RbCs3I4 [Pm-3m] | r2SCAN+rVV10 | shear modulus G: 5 GPa | tensile modulus: 13 GPa
B2 MgLu | r2SCAN meta-GGA | shear modulus G: 30 GPa | tensile modulus: 74 GPa
Ag4BaTeSe2 [R-3m] | r2SCAN+rVV10 | shear modulus G: 9 GPa | tensile modulus: 24 GPa
AuMgBa [Pnma] | DFT (PBE) | shear modulus G: 10 GPa | tensile modulus: 26 GPa
ThPrSbTe [F-43m] | r2SCAN+rVV10 | shear modulus G: 45 GPa | tensile modulus: 112 GPa
TbCrO4 [I41/amd] | DFT (PBE) | shear modulus G: 45.1 GPa | tensile modulus: 121 GPa
Ce2Co3Be [R-3m] | DFT (PBE) | shear modulus G: 37.1 GPa | tensile modulus: 101 GPa
Al2ScSi [P4/nmm] | DFT (PBE) | shear modulus G: 68 GPa | tensile modulus: 163 GPa
TlCl [I41/amd] | r2SCAN+rVV10 | shear modulus G: 5 GPa | tensile modulus: 13 GPa [lab value: TlCl (Pm-3m): shear modulus 9.2 GPa, Young's modulus 24 GPa]
Mo2VN3 [P6_3mc] | r2SCAN meta-GGA | shear modulus G: 252 GPa | tensile modulus: 615 GPa
Al2GdC2 [P-3m1] | r2SCAN meta-GGA | shear modulus G: 122 GPa | tensile modulus: 289 GPa
β1-AlCu3 [Fm-3m] | r2SCAN meta-GGA | shear modulus G: 43 GPa
LiCoC2O6 [R-3] | r2SCAN meta-GGA | shear modulus G: 65 GPa | tensile modulus: 159 GPa
Sc4EuS5 [R-3m] | r2SCAN meta-GGA | shear modulus G: 56 GPa | tensile modulus: 139 GPa
Au2TlKSe4 [P4/m] | r2SCAN+rVV10 | shear modulus G: 13.7 GPa | tensile modulus: 35.7 GPa
K2Ti(BO3)2 [R-3m] | r2SCAN meta-GGA | shear modulus G: 44 GPa | tensile modulus: 112 GPa
C14 VBe2 [P63/mmc] | r2SCAN meta-GGA | shear modulus G: 135 GPa | tensile modulus: 314 GPa
NaCl-type rhodium monohydride | DFT (PBE) | shear modulus G: 62 GPa | tensile modulus: 169 GPa
cobalt oxide hydroxide [R3m] | r2SCAN meta-GGA | shear modulus G: 66 GPa | tensile modulus: 173 GPa
IrYB [Pnma] | r2SCAN meta-GGA | shear modulus G: 54 GPa | tensile modulus: 136 GPa
PdGeS [Pmn2_1] | r2SCAN+rVV10 | shear modulus G: 54 GPa | tensile modulus: 141 GPa
Ir3Cr2 [P-3m1], nonmagnetic calculation | r2SCAN meta-GGA | shear modulus G: 180 GPa | tensile modulus: 459 GPa
Os3Ni4Ta5 [P4/mmm] | r2SCAN meta-GGA | shear modulus G: 99 GPa | tensile modulus: 265 GPa
CuPtPd [I4mm] | r2SCAN meta-GGA | shear modulus G: 60.3 GPa | tensile modulus: 165 GPa